gaseous SeCl(NH2), name: amidochloroselenium by G0W0@ωB97X-D3(BJ)//ωB97X-D3(BJ) → binding energy of occupied level 7 (counted from the highest, with levels of like energy grouped) 17.9 eV
gaseous AlCl(NH2), name: amidochloroaluminium by G0W0@ωB97X-D3(BJ)//ωB97X-D3(BJ) (remark: not checked against measurements) → binding energy of occupied level 7 (counted from the highest, with levels of like energy grouped) 15.5 eV, binding energy of occupied level 8 (counted from the highest, with levels of like energy grouped) 16.8 eV, binding energy of occupied level 9 (counted from the highest, with levels of like energy grouped) 24.7 eV, binding energy of occupied level 10 (counted from the highest, with levels of like energy grouped) 26.5 eV